We ran DFT (PBEsol) on tetragonal Ba$_{2}$SeH$_{2}$ (space group I4/mmm) (-0.5% biaxial strain in the (100) plane) and found that its calculated band gap is 1.99 eV.